* cubic Y2O3 (Ia-3, cubic), silicon at the yttrium position adjacent to an oxygen-site vacancy, charge -1, on the Y site with 6 O at 2.25 to 2.33 Å, atom: Y with 5 O at 2.14 to 2.38 Å, 2.4 Å from the defect: HSE06 ΔSCF on r2SCAN geometries (remark: such values missed their lab check, which had only other elements) Y 3d core-level shift relative to the same site in the perfect crystal -0.48 eV, Y 3d core-level shift with respect to the site-averaged pristine bulk value -0.51 eV
* wurtzite AlN (P63mc), Si on Al's site next to Y on Al's site, charge -1, atom: Y with 5 N at 2.16 to 2.94 Å and 1 Si at 2.72 Å, part of the defect: r2SCAN ΔSCF (remark: such values missed their lab check, which had only other elements) ΔEB(Y 3d) relative to Y_Al (q = 0) -1.28 eV, initial-state contribution to the Y 3d core-level shift relative to substitutional Y on the Al site in charge state 0 -1.02 eV, core-hole screening contribution to the Y 3d binding-energy shift with respect to substitutional Y_Al with charge 0 -0.26 eV
* alpha-Al2O3 (R-3c), Y on Al's site next to interstitial O, charge 0, atom: Y with 7 O at 2.08 to 2.36 Å, part of the defect: PBEsol ΔSCF on r2SCAN geometries (remark: such values missed their lab check, which had only other elements) ΔEB(Y 3d) relative to Y_Al (q = 0) -0.15 eV